## NaLiAu2F8 (C2/m)
r²SCAN results
remark: doubtful: the cell and its end members may not have kept one structure
ΔE_mix vs. C2/m LiAuF₄ and C2/m NaAuF₄: 5.114 meV per atom